We ran r2SCAN+U+rVV10 on Tl<sub>4</sub>BaCu<sub>3</sub>O<sub>6</sub> (#12) and found that its calculated band gap is 0.83 eV.
We ran HSE06 on zinc blende BN and found that its calculated band gap is 5.79 eV. Experiment gives BN (F-43m) a band gap of 6.5 eV (cubic, 300 K).
We ran r²SCAN on Fe<sub>2</sub>Ru<sub>4</sub>AlGe (#166) and found that its formation energy from the elements is -0.32 eV/atom.
When WGa (#12) is calculated with r²SCAN, the volume per atom is 17.4 Å3/atom.